| Crystal | Symmetry | Method | Remark | Energy of mixing from SrAgTeBr and SrAgSBr in the P4/nmm structure [meV/atom] |
|---|---|---|---|---|
| Ag$_2$Br$_2$SSr$_2$Te | Imma | DFT-LDA | doubtful: it includes the strain energy of another functional's geometry | -2.454 |